Computed values

1. Hf4Co2CuRh [P4/mmm]: PET-OMat-S (machine-learned potential) energy of mixing from Hf2CoRh and Hf2CoCu in the P4/mmm structure 5.208 meV/atom